Computed values

- Ge9C, (010) surface slab, about 8 Å thick: MS-PBEl ionization energy 4.60 eV
- Sn2Ge2S3Se5 [#6], ultrathin sheet, 3 layers: rVV10 (remark: doubtful) ionization energy 6.18 eV
- Ga2AlBAs4 [#160], (11-20) facet, 5.8 Å film: DFT (LDA) ionization energy 4.77 eV
- SrCaSn intermetallic [#216], (110) facet, 13.6 Å film: hybrid DFT (HSE06) ionization energy 3.42 eV
- SiSn [#186], (11-20) facet, 8.4 Å film, hydrogen-capped: r²SCAN+rVV10 ionization energy 4.92 eV
- chalcopyrite GaAlAs2 [I-42d], (110) surface, 10.0 Å film: DFT (LDA) ionization energy 5.23 eV
- CaAl2Se4 [I422], (100) surface, 7.4 Å film: mTASK ionization energy 6.69 eV
- barium vanadium fluoride (BaV2F12) [#1], ultrathin sheet, 1 layer: HISS ionization energy 12.53 eV